Computed values

| formula | symmetry | system | functional | remark | result |
|---|---|---|---|---|---|
| monoclinic RbTaSBr4 | C2 | - | r2SCAN+D3(BJ) | - | calculated band gap 2.3 eV |
| tetragonal Co2AgSi2 | P4/mbm | - | DFT-r2SCAN | - | resistivity from phonons at 300 K (in the basal plane) 12.87 μΩ cm; resistivity from phonons at 300 K (along c) 13.53 μΩ cm; electron-phonon coupling constant λ 0.144; electrons' mean free path at 300 K 16.35 nm |
| cubic MgTiIrGa | F-43m | +2% uniaxial strain parallel to [111] | DFT-HSE06 | - | lattice constant a 6.214 Å; density 9.250 g/cm³; mean distance to the nearest neighbour 2.672 Å; shortest distance from Ti to its first shell of neighbours 2.668 Å; longest distance from Ti to its first shell of neighbours 2.760 Å; mean transverse strain -0.413 % |
| Ni2PtCo | P4/mmm | - | optB88-vdW | - | density of states within about 0.2 eV of the Fermi level 1.472 states/eV per atom; mean Fermi velocity 2.534 10⁵ m/s; spin polarisation near the Fermi level -71.78 %; largest spin moment on one atom 1.799 μB |
| orthorhombic V5Ni | Cmmm | - | MEAM (force field) | - | volume 13 Å³ per atom |
| ZrCuIn | P63mc | on the lattice of ZrAuIn | DFT-r2SCAN | - | mean distance to the nearest neighbour 2.784 Å; mean distance from the Cu site to its 7 nearest neighbours 2.804 Å |
| rhombohedral Mg2Zn3S3Te2 | R3m | +2% uniaxial deformation along [1-100], cell otherwise fixed | DFT-PBEsol | without LO-TO splitting | top optical phonon 351 cm⁻¹ |
| tetragonal TiMnAl2 | P4/mmm | - | DFT-HSE06 | - | calculated band gap 0.0 eV |
| monoclinic Sc3BiSeTe5 | Cm | +2% biaxial strain parallel to (100), zero out-of-plane strain | vdW-DF2 | - | calculated band gap 0.9 eV |
| trigonal Mg2H2O3 | P-3m1 | -1% uniaxial strain parallel to [11-20] | DD-r2SCANH | - | calculated smallest direct gap 8.122 eV |
| cubic PtLiAgSb | F-43m | lattice parameters set to PtPdAgSb values | vdW-DF3-opt2 | - | density of states within about 0.2 eV of the Fermi level 0.293 states/eV per atom; mean Fermi velocity 8.272 10⁵ m/s |
| Pb4Cd2S3Se3 | C2/m | - | DFT-HSE06 | - | calculated band gap 0.9 eV |
| rhombohedral CaB2SiO6 | R-3 | ε_biax = -1% in the (11-20) plane | AK13 | - | calculated band gap 7.2 eV |
| rhombohedral CaMgSe2 | R-3m | - | DFT-PBEsol | - | lowest optical phonon at the zone centre (negative if imaginary) 116.4 cm⁻¹; mean electronic relative permittivity 6.240; mean lattice thermal conductivity at 300 K 6.470 W/(m K); lattice thermal conductivity across the c axis at 300 K 6.088 W/(m K); lattice thermal conductivity along the c axis at 300 K 7.234 W/(m K); mean lattice thermal conductivity at 300 K with a single isotope of each element 6.745 W/(m K) |
| Tl2ZrCl4IBr | Cm | +4.5% biaxial strain in the (001) plane | vdW-DF3-opt1 | - | volume 31 Å³ per atom |
| cubic MgLu3O | Pm-3m | - | PET-OMAD-S (machine-learned potential) | without LO-TO splitting | top optical phonon 359 cm⁻¹ |
| SrCaAgAs | F-43m | - | DFT-PBEsol | - | volume 25 Å³ per atom |
| trigonal CaVZnF6 | P312 | - | DFT-r2SCAN | - | net moment 0.3 μB per atom |
| orthorhombic InGaS3 | Cmc2_1 | -3% uniaxial strain parallel to [100] | MACE-MPA-0+D3(BJ) (machine-learned potential) | - | volume 22 Å³ per atom |
| Li5Cu3 | P4/mmm | - | DFT-r2SCAN | - | density 3.354 g/cm³; mean distance to the nearest neighbour 2.612 Å; lattice constant a 2.648 Å; lattice constant c 15.91 Å; mean distance from the Li site to its 12 nearest neighbours 2.758 Å |
| LaAu5F8 | I-4m2 | - | PET-MAD-S 1.6 (machine-learned potential) | - | lowest optical phonon at the zone centre (negative if imaginary) -30.45 cm⁻¹ |
| Al2STe2 | Imm2 | - | evGW@r2SCAN | - | calculated band gap 3.8 eV |
| monoclinic Cs3RbAu2Bi2 | Pm | - | DFT-PBEsol | without LO-TO splitting | top optical phonon 150 cm⁻¹ |
| KBiS2 | R3m | - | DFT-r2SCAN | - | density 4.716 g/cm³; mean distance to the nearest neighbour 2.936 Å; lattice constant a 4.102 Å; lattice constant c 22.64 Å; mean distance from the K site to its 6 nearest neighbours 3.221 Å |